Computed values

Crystal  Space group  Theory  Remark  Result
SrCoO6Cl  P312  PET-OMat-S (machine-learned potential)  -  C44 37.44 GPa; VRH Poisson's ratio 0.302; polycrystalline longitudinal elastic wave velocity v_l 6.473 km/s; aggregate shear-wave velocity V_S 3.446 km/s; θ_D from the mean sound velocity 500.6 K
NaRhTe2  R3m  DFT (PBEsol)  -  C44 7.85 GPa; VRH Poisson's ratio 0.339; polycrystalline longitudinal elastic wave velocity v_l 3.285 km/s; aggregate shear-wave velocity V_S 1.622 km/s; θ_D from the mean sound velocity 184.9 K
Cr2Tl  #139  PET-OMat-S (machine-learned potential)  -  C44 52.63 GPa; VRH Poisson's ratio 0.308; polycrystalline longitudinal elastic wave velocity v_l 3.810 km/s; aggregate shear-wave velocity V_S 2.005 km/s; θ_D from the mean sound velocity 261.0 K
MgLa2SiO6  #148  MACE-MPA-0 (machine-learned potential)  -  C44 89.39 GPa; VRH Poisson's ratio 0.280; polycrystalline longitudinal elastic wave velocity v_l 6.774 km/s; aggregate shear-wave velocity V_S 3.748 km/s; θ_D from the mean sound velocity 553.8 K
scheelite-type zirconium orthogermanate  -  PET-OMAD-S (machine-learned potential)  -  C44 73.62 GPa; VRH Poisson's ratio 0.319; polycrystalline longitudinal elastic wave velocity v_l 7.455 km/s; aggregate shear-wave velocity V_S 3.844 km/s; θ_D from the mean sound velocity 587.3 K
Ti4MoCu3  #123  EAM (force field)  -  C44 82.93 GPa; VRH Poisson's ratio 0.325; polycrystalline longitudinal elastic wave velocity v_l 5.395 km/s; aggregate shear-wave velocity V_S 2.746 km/s; θ_D from the mean sound velocity 369.6 K
SrBaTi2N4  #99  PET-OMat-S (machine-learned potential)  -  C44 52.27 GPa; VRH Poisson's ratio 0.310; polycrystalline longitudinal elastic wave velocity v_l 5.923 km/s; aggregate shear-wave velocity V_S 3.108 km/s; θ_D from the mean sound velocity 414.2 K
NaRb2TeF  #123  SevenNet-l3i5 (machine-learned potential)  -  C44 16.76 GPa; VRH Poisson's ratio 0.306; polycrystalline longitudinal elastic wave velocity v_l 3.101 km/s; aggregate shear-wave velocity V_S 1.640 km/s; θ_D from the mean sound velocity 173.9 K
TiMo2Mn  #216  hybrid DFT (HSE06)  -  C44 53.69 GPa; VRH Poisson's ratio 0.347; polycrystalline longitudinal elastic wave velocity v_l 6.319 km/s; aggregate shear-wave velocity V_S 3.061 km/s; θ_D from the mean sound velocity 423.5 K
V3WAl2C2  #156  PET-OMat-S (machine-learned potential)  -  C44 132.2 GPa; VRH Poisson's ratio 0.216; polycrystalline longitudinal elastic wave velocity v_l 6.948 km/s; aggregate shear-wave velocity V_S 4.179 km/s; θ_D from the mean sound velocity 594.4 K
Ba2FeO2F2  #139  PET-OMat-S (machine-learned potential)  -  C44 35.48 GPa; VRH Poisson's ratio 0.284; polycrystalline longitudinal elastic wave velocity v_l 4.760 km/s; aggregate shear-wave velocity V_S 2.612 km/s; θ_D from the mean sound velocity 330.6 K
Ga4AlP5  I-4m2  GFN1-xTB (tight binding)  -  C44 49.64 GPa; VRH Poisson's ratio 0.263; empirically estimated Vickers hardness 5.845 GPa; polycrystalline longitudinal elastic wave velocity v_l 5.923 km/s; aggregate shear-wave velocity V_S 3.357 km/s; θ_D from the mean sound velocity 395.0 K
FeCu4In  F-43m  DFT (PBEsol)  not the ground state  C44 51.33 GPa; maximum spin magnetic moment on a single atom 2.981 Bohr magnetons; VRH Poisson's ratio 0.379; polycrystalline longitudinal elastic wave velocity v_l 4.590 km/s; aggregate shear-wave velocity V_S 2.026 km/s; θ_D from the mean sound velocity 288.4 K
BaIrNiCu  R3m  PET-OMat-S (machine-learned potential)  -  C44 10.08 GPa; VRH Poisson's ratio 0.331
ZrPt3Si2  P6/mmm  PET-OMat-S (machine-learned potential)  -  C44 28.02 GPa; VRH Poisson's ratio 0.395; polycrystalline longitudinal elastic wave velocity v_l 4.424 km/s; aggregate shear-wave velocity V_S 1.842 km/s; θ_D from the mean sound velocity 244.2 K
CaAgAsO4  #82  MACE-MPA-0 (machine-learned potential)  -  C44 9.45 GPa; VRH Poisson's ratio 0.404; polycrystalline longitudinal elastic wave velocity v_l 4.017 km/s; aggregate shear-wave velocity V_S 1.610 km/s; θ_D from the mean sound velocity 203.4 K
TaTi5C3  #146  PET-MAD-S 1.6 (machine-learned potential)  -  C44 17.14 GPa; VRH Poisson's ratio 0.369
CaZrIr2  #123  SOGGA  -  C44 65.33 GPa; VRH Poisson's ratio 0.307; polycrystalline longitudinal elastic wave velocity v_l 4.253 km/s; aggregate shear-wave velocity V_S 2.242 km/s; θ_D from the mean sound velocity 283.5 K
Mg3Sc3Pt2  #189  PET-OMat-S (machine-learned potential)  -  C44 37.00 GPa; VRH Poisson's ratio 0.327; polycrystalline longitudinal elastic wave velocity v_l 4.413 km/s; aggregate shear-wave velocity V_S 2.238 km/s; θ_D from the mean sound velocity 272.3 K
ScRhNiLi  F-43m  hybrid DFT (HSE06)  -  C44 51.82 GPa; VRH Poisson's ratio 0.329; polycrystalline longitudinal elastic wave velocity v_l 5.160 km/s; aggregate shear-wave velocity V_S 2.604 km/s; θ_D from the mean sound velocity 360.9 K
Hf2ZrNi  #123  SevenNet-0 (machine-learned potential)  -  C44 1.11 GPa; VRH Poisson's ratio 0.476; polycrystalline longitudinal elastic wave velocity v_l 3.182 km/s; aggregate shear-wave velocity V_S 0.678 km/s; θ_D from the mean sound velocity 85.74 K
Sc2PBi  #194  PET-OMAD-S (machine-learned potential)  -  C44 61.84 GPa; VRH Poisson's ratio 0.294
HgCd2SSe2  #156  PET-MAD-S 1.6 (machine-learned potential)  -  C44 12.49 GPa; VRH Poisson's ratio 0.373; polycrystalline longitudinal elastic wave velocity v_l 3.389 km/s; aggregate shear-wave velocity V_S 1.525 km/s; θ_D from the mean sound velocity 168.8 K
KSr2NSe  P4/mmm  PET-OMAD-S (machine-learned potential)  -  C44 19.15 GPa; VRH Poisson's ratio 0.171; polycrystalline longitudinal elastic wave velocity v_l 4.530 km/s; aggregate shear-wave velocity V_S 2.855 km/s; θ_D from the mean sound velocity 315.3 K
Nb4Ru3Mo2  P-3m1  DFT (PBEsol)  -  C44 96.30 GPa; VRH Poisson's ratio 0.334; polycrystalline longitudinal elastic wave velocity v_l 6.006 km/s; aggregate shear-wave velocity V_S 2.998 km/s; θ_D from the mean sound velocity 400.4 K
La2CuAgGe2  #187  MACE-MPA-0 (machine-learned potential)  -  C44 33.99 GPa; VRH Poisson's ratio 0.276; polycrystalline longitudinal elastic wave velocity v_l 3.931 km/s; aggregate shear-wave velocity V_S 2.187 km/s; θ_D from the mean sound velocity 252.8 K
Sc2Ge  P-3m1  rVV10  -  C44 10.76 GPa
RbLi2PBr6  #148  PET-OMAD-S (machine-learned potential)  -  C44 4.52 GPa; VRH Poisson's ratio 0.271; polycrystalline longitudinal elastic wave velocity v_l 2.660 km/s; aggregate shear-wave velocity V_S 1.492 km/s; θ_D from the mean sound velocity 158.1 K
MgYPdAg  #216  DFT (PBEsol)  -  C44 20.57 GPa; directionally averaged bare plasma frequency 6.014 eV; product of resistivity and electron mean free path, averaged over directions 9.294 10⁻¹⁶ Ω m²; VRH Poisson's ratio 0.390; polycrystalline longitudinal elastic wave velocity v_l 4.029 km/s; aggregate shear-wave velocity V_S 1.714 km/s
Pb2CdS2Se  I4/mmm  PET-MAD-S 1.6 (machine-learned potential)  -  C44 9.46 GPa; VRH Poisson's ratio 0.329; polycrystalline longitudinal elastic wave velocity v_l 3.380 km/s; aggregate shear-wave velocity V_S 1.708 km/s; θ_D from the mean sound velocity 193.7 K
AlB2P2Sb  #156  PET-MAD-S 1.6 (machine-learned potential)  -  C44 66.38 GPa; VRH Poisson's ratio 0.203; empirically estimated Vickers hardness 11.30 GPa; polycrystalline longitudinal elastic wave velocity v_l 7.212 km/s; aggregate shear-wave velocity V_S 4.401 km/s; θ_D from the mean sound velocity 566.8 K
InGa6P7  #119  GFN1-xTB (tight binding)  -  C44 47.93 GPa; VRH Poisson's ratio 0.275; empirically estimated Vickers hardness 5.695 GPa; polycrystalline longitudinal elastic wave velocity v_l 5.580 km/s; aggregate shear-wave velocity V_S 3.111 km/s; θ_D from the mean sound velocity 363.5 K